crystal, space group, case, method, remark, result
rhombohedral Na2LiWO3Br3, R3, -, HLE16, doubtful, direction-averaged hole mass m_h (harmonic mean) 1.408 mₑ
tetragonal NbAu, P4/mmm, -, PBEsol, -, lowest zone-center optical phonon frequency (negative if imaginary) 132.5 cm-1
Y4FeNi3, I4/mmm, -, SevenNet-l3i5 (machine-learned potential), -, elastic constant C44 9.01 GPa; ν_H 0.404; longitudinal acoustic velocity (polycrystalline average) 3.967 km/s; polycrystalline transverse sound velocity 1.594 km/s; Debye temperature from elastic wave velocities 199.9 K
PbGeGa2F10, C2, -, PBEsol, -, volume per atom 14.8 Å³/atom
orthorhombic Mn3Sn2, Pnma, +5.4% shear strain between [100] and [010], PBEsol+DMFT, -, largest long-lived d-shell local moment in the paramagnetic state 2.765 μB; largest instantaneous d-shell magnetic moment 3.115 μB
triclinic C6H8O4, P1, at 2 GPa, r²SCAN, doubtful, average electron effective mass 2.56 mₑ
cubic Cu3Si (tricopper silicide), Fm-3m, on the lattice of Fe3Si, r²SCAN, -, electronic DOS in a window of about ±0.2 eV centered on the Fermi energy 0.204 states/eV per atom; mean Fermi velocity ⟨v_F⟩ 11.66 10⁵ m/s; elastic constant C11 208.1 GPa; elastic constant C12 209.2 GPa; elastic constant C44 127.4 GPa
orthorhombic ZnSiO3 (zinc metasilicate), Amm2, -, SOGGA, -, average electron effective mass 0.41 mₑ
cubic BaNbO3, -, "+1% biaxial strain in the (111) plane, other dimensions held", PBEsol, -, electronic DOS in a window of about ±0.2 eV centered on the Fermi energy 0.253 states/eV per atom; strain energy per atom 3.316 meV/atom; mean in-plane stress (negative in compression) 4.062 GPa
tetragonal Na2PbSiSe4, I-42m, -, rVV10, -, volume per atom 27.5 Å³/atom
Hg3Zn3S4Se2, P3m1, -1.5% uniaxial strain along [11-20], PBEsol, -, volume per atom 23.1 Å³/atom
β-silver bismuth selenide, -, at 3 GPa, LDA, -, median optical transition energy 2.162 eV
rhombohedral ordered Sn0.125Si0.875C, R3m, -1% biaxial strain in the (0001) plane, PET-MAD-S 1.6 (machine-learned potential), -, volume per atom 10.9 Å³/atom
SbGa3Se4Te2, Cm, "+1.6% uniaxial strain along [100], other dimensions held", PBEsol, doubtful, direction-averaged hole mass m_h (harmonic mean) 0.612 mₑ
rhombohedral SbBPAs, R3m, -, rVV10, -, electronic DOS in a window of about ±0.2 eV centered on the Fermi energy 0.235 states/eV per atom; mean Fermi velocity ⟨v_F⟩ 12.48 10⁵ m/s
orthorhombic MnFeGe, Pmmn, at 6 GPa, LDA, -, electronic DOS in a window of about ±0.2 eV centered on the Fermi energy 0.710 states/eV per atom; spin polarization P close to the Fermi level -30.79 %; largest local magnetic moment (spin contribution) 2.589 μB